When K6 Se4 Zn1 in P6₃mc is calculated with HSE06, the calculated electronic band gap is 2.58 eV.
We ran r2SCAN on Ba4SnSb in I4mm and found that its formation energy from the elements is -0.87 eV atom⁻¹.
When O8 Sr6 Zr1 in Fm-3m is calculated with Boltzmann equation in the hybrid HSE06, the off-diagonal share of the lattice thermal conductivity at 600 K in an HSE06 BTE calculation is 20.26 %, the κ_L anisotropy (max/min) at 600 K from the HSE06 phonon BTE is 1.00, the lattice contribution to the thermal conductivity at 600 K, minimized over direction (Boltzmann equation, HSE06 hybrid functional) is 2.34 W m-1 K-1, the average phonon linewidth-to-frequency ratio at 600 K from the Boltzmann transport equation with HSE06 is 6.46 % and the directionally averaged HSE06 κ_L at 600 K is 2.34 W m-1 K-1.
We ran phonons alone in r²SCAN, at 300 K on Cu4 Ho3 Sn4 in C2/m and found that its electron mean free path λ at room temperature (r2SCAN) is 15.6 nm.
When Al4CON2 in Pmn21 is calculated with r2SCAN, the mass per unit volume is 3.17 g/cm^3, the decomposition energy ΔE_d (compound minus competing phases) is 48 meV atom⁻¹ and the cohesive energy of the solid is 5.83 eV atom⁻¹.
We ran r2SCAN on Al2GeSe in I-42d and found that its lattice thermal conductivity κ_a at room temperature from r2SCAN BTE calculations is 23.03 W m-1 K-1, its κ_ph(300 K) parallel to b from the Peierls–Boltzmann equation at the r²SCAN level is 23.03 W m-1 K-1, its c-axis lattice thermal conductivity at room temperature from the Boltzmann transport equation with r2SCAN is 21.74 W m-1 K-1, its κ-weighted median phonon MFP (r2SCAN, BTE, 300 K) is 233.8 nm, its isotopically pure average lattice thermal conductivity at room temperature (r2SCAN, BTE) is 24.04 W m-1 K-1 and its four-phonon (4ph) share of scattering among the phonons responsible for heat transport at room temperature from the Peierls–Boltzmann equation in r2SCAN is 9.4 %.
When Li3Ti4O8 in R-3m is calculated with r2SCAN, the formation energy from the elements is -2.93 eV atom⁻¹.
When the (100) facet of Mg1 Na2 Sn1 Te4 in C2 is calculated with r²SCAN+rVV10, the γ_surf is 0.35 J/m^2.